- RuZn2Ga (P21/m, No. 11): r²SCAN resistivity times mean free path along worst axis 34.8 ×10⁻¹⁶ Ω m²
- Y2Pd4GaAl3 (P-4m2): r²SCAN electrons per atom (filled shells, Y 4d) 1.9, band centre from the Fermi level (filled shells, Y 4d) -2.28 eV, electrons per atom (filled shells, Pd 4d) 9.3, band centre from the Fermi level (filled shells, Pd 4d) -3.78 eV, electrons per atom (filled shells, Ga 4s) 1.1, band centre from the Fermi level (filled shells, Ga 4s) -6.81 eV